RPBE run on ZrNb₃C₄ [R3̄m, no. 166], compare: mixture finished: volume in RPBE = 11.83 Å³ per atom, formation energy in RPBE = -0.592 eV per atom